First-principles data

Compound & Space group & Case & Method & Remark & Strain component in the direction normal to (001) [%] \\
\hline
hafnium titanate & P$\bar{4}$2$_{1}$m & (001) biaxial strain, ε = +2.4% & PBEsol & - & -1.318 \\
intermetallic RuFe$_{2}$Pd & P4/mmm & (001) biaxial strain, ε = -2.4% & PBE & doubtful & 3.958 \\
lead tin ruthenium oxide Pb$_{3}$SnRu$_{2}$O$_{9}$ & P4/mmm & (001) biaxial strain, ε = +4.5% & PBEsol & - & -4.351 \\
AsBrNa4 & #139 & biaxially strained by -1% in the (001) plane & PBE & - & 0.199 \\
cadmium zinc sulfide Cd$_{2}$ZnS$_{3}$ & I$\bar{4}$m2 & (001) biaxial strain, ε = +3% & PBE & - & -4.012 \\
scandium gallium aluminum nitride Sc$_{3}$GaAlN$_{5}$ & I4mm & (001) biaxial strain, ε = -1.5% & r²SCAN & - & 1.113 \\
intermetallic Mo$_{9}$PtNiCu & P4mm & (001) biaxial strain, ε = +1.6% & PBEsol & - & -2.458 \\
Hf4NbN5 & I4/mmm & +3% biaxial strain in the (001) plane & PBEsol & - & -1.114 \\
Cs$_{3}$BrI$_{2}$ & P4/mmm & (001) biaxial strain, ε = +1% & PBEsol & - & -0.501 \\
intermetallic TaRu & P4/mmm & (001) biaxial strain, ε = -1% & PBE & - & 1.326 \\
intermetallic Ag$_{3}$Al$_{5}$ & P4/mmm & (001) biaxial strain, ε = +1% & r²SCAN & - & -0.644 \\
CoSbO$_{3}$ & P4mm & (001) biaxial strain, ε = +0.8% & rev-vdW-DF2 & - & -0.721 \\
vanadium tantalum oxide VTaO$_{4}$ & I4$_{1}$md & (001) biaxial strain, ε = -1% & PBEsol & - & 0.873 \\
barium zirconium titanium oxide Ba$_{2}$ZrTiO$_{6}$ & P4/mmm & (001) biaxial strain, ε = +1% & PBE & - & -0.616 \\
magnesium cadmium zinc selenide MgCd$_{2}$ZnSe$_{4}$ & I$\bar{4}$ & (001) biaxial strain, ε = +2.4% & PBE & - & -3.185 \\
intermetallic Ta$_{5}$Ti$_{2}$Ru$_{7}$ & P4/mmm & (001) biaxial strain, ε = +1.5% & PBEsol & - & -2.046 \\